| crystal | case | method | remark | vacuum level at the polarization's positive face minus that at its negative face [eV] |
|---|---|---|---|---|
| a free-standing (111) film of 5 cation layers cut from polar orthorhombic (Pca21) HfO2 | polar axis c, 1×2 cell, with 1 × (OH⁻ added on the positive face and H⁺ added on the negative face) per 90 Å² cell | r²SCAN on r²SCAN+rVV10 geometries | not checked against measurements; sensitive to the arrangement of H | -0.92 |
| polar o-phase (Pca21) ZrO$_{2}$ (101) film with 8 layers of metal ions and vacuum on both sides | polar axis c, in-plane lattice relaxed, with areas as cut, with 1 × (OH⁻ added on the positive face and H⁺ added on the negative face) per 37 Å² cell | HSE06 on r²SCAN+rVV10 geometries | not checked against measurements; sensitive to the arrangement of H | -0.04 |
| polar o-phase (Pca21) Hf$_{0.5}$Zr$_{0.5}$O$_{2}$ (111) film with 2 layers of metal ions and vacuum on both sides | polar c axis, layer-by-layer Hf/Zr ordering, 4 adsorbed H$_{2}$O per face per 45 Å² surface unit cell | LDA on r²SCAN+rVV10 geometries | not checked against measurements; some molecules are loosely bound and turn easily; sensitive to the arrangement of H | -0.22 |